| Crystal | Symmetry | System | Functional | Result |
|---|---|---|---|---|
| BaPd₅Ga₂ | Immm | (100) surface, 9.9 Å thick | HSEsol | calculated band gap Eg 0.00 eV |
| Mn₂FePt₂Ni₇ | Cmmm | - | OFR2 | electronic density of states near the Fermi level (within about 0.4 eV) 0.731 states/eV per atom; electron spin polarization in an energy window around EF -17.24 %; maximum atom-resolved spin moment 3.568 Bohr magnetons |